DFT results

Q: What does r2SCAN+rVV10 on rescaled rev-vdW-DF2 geometries give for As in place of one Rh atom 2.2 Å below the stepped Rh(211) surface (remark: the same calculation in rev-vdW-DF2 missed its lab check on pure metals; the slab may have a lower magnetic state)?
A: The substitution energy (As taken from gaseous AsH3 minus 3/2 H2, Rh returned to solid Rh) is -1.04 eV and the segregation energy (from the like site 4.5 Å deep, negative if this site is favored) is -0.41 eV.

Task: estimate the ωB97M-V/SMD//B3LYP-D4 result for Si-Si bond cleavage in Si(OH)3-SiH3 (a cluster model of silicon) by HF2⁻ in aqueous solution (extra explicit waters: 3, etchant: 1 M, mechanism: associative) (remark: this method missed its lab check; the change with temperature is unreliable).
Answer: Gibbs energy barrier at 80 °C (largest rise from the reactants or any minimum reached first) 57.8 kJ/mol and log10 of the Eyring rate per bond in s⁻¹ (80 °C, 1 mol/L of etchant) 4.3